First-principles data

## (111) face of bare aluminum, ordered monolayer of the phosphonic acid C12H11O3P (R-PO(OH)2 → RPO3H* + ½ H2, R = biphenyl-4-yl), surface density 4.15 molecules per nm², 2 in each cell
optB88-vdW on rev-vdW-DF2 geometries results
remark: this kind of calculation missed its lab check; such changes were mostly too negative; noisy by about 0.05 eV; a thicker slab binds a little more weakly; a proton has passed between the heads, so the equation gives their average form
coating-induced work function change: -1.72 eV